Calculated properties

1. spinel Y2CdSe4(111) slab in Fd-3m, no. 227: r2SCAN+rVV10 specific surface energy 0.8 J m⁻²
2. PdGe2Te4(0001) slab in R-3m, no. 166: r²SCAN specific surface energy 0.0 J m⁻²
3. CaMg2Sb2 in P-3m1, no. 164: r2SCAN+rVV10 E_f -0.9 eV/atom
4. LuOBr in P4/nmm: HSE06 calculated Eg^dir 5.50 eV
5. Ag2S in Cmcm, no. 63: r2SCAN+rVV10 static dielectric constant for point-charge screening 16.8
6. Au2TlP2 in Cmcm: r²SCAN volume per atom 21 Å3/atom
7. InI in Fm-3m, no. 225: r²SCAN E_f -0.5 eV/atom; vs lab value: InI (Cmcm): formation enthalpy = -0.603 eV/atom (298 K)
8. ordered Mg0.5Hg0.5O in R-3m, no. 166: DD-r2SCANH with spin-orbit coupling difference between the lowest direct and fundamental band gaps (E_dir − Eg) in DD-r2SCANH 0.53 eV
9. MgRh3H4 in Pm-3m, no. 221: r2SCAN+rVV10 volume per atom 8 Å3/atom
10. CsHf2N3 in P-3m1, no. 164: HSE06 calculated VBM–CBM gap 2.0 eV
11. AgCuO2 in C2/m: r²SCAN magnetization M 0.0 μB per atom
12. TlCl3 in P-62c, no. 190: HSE06 calculated Eg^dir 2.57 eV
13. Tc2Al2GeSi in C2, no. 5, hydrogen in an interstitial position (H(i)): r²SCAN binding energy of a single interstitial H atom -1.45 eV, partial atomic volume of a single added H atom 3.9 Å^3, net spin moment change of the simulation cell after inserting one hydrogen atom 0.00 μ_B
14. RbAlP2O6F2 in P-3m1: r²SCAN magnetization M 0.0 μB per atom
15. LiInGeO4 in Pnma: r2SCAN+rVV10, averaged at 300 K average hole effective mass 2.33 m_0
16. LiMoO3Cl in P2_1/m, no. 11: r2SCAN+D4 ρ 3.51 g/cm^3, energy relative to competing phases 69 meV per atom